Calculated properties

Q: What does r2SCAN meta-GGA give for MnCo2Sn (Fm-3m)?
A: The lattice parameter a is 5.952 Å, the density ρ is 9.185 g cm⁻³, the avg. NN distance rNN is 2.577 Å, the shortest Mn–neighbor distance in the first coordination shell is 2.577 Å and the longest Mn bond length in the first coordination shell is 2.577 Å.
Experimentally, it has a = 6 Å (L21, 298 K).